First-principles data

[the free ion's multiplets] Sm3MgC in Pm-3m: free f ion's effective moment at 300 K = 1.6 μB
[r2SCAN+rVV10] ScAl(OH)₆ in R3: volume = 8 Å³/atom